Compound & Space group & Theory & Remark & net magnetization [μ_B/atom] \\
\hline
RbAg$_{3}$Te$_{2}$ (rubidium silver telluride) & C2/m & HSE06+D3 & - & 0.00 \\
ZrCuAl & Imma & DFT-r2SCAN & - & 0.35 \\
CoSnF6 & R-3 & r2SCAN+U & - & 0.00 \\
NdSbSe & Pnma & DFT-r2SCAN & 4f moments left out & 0.00 \\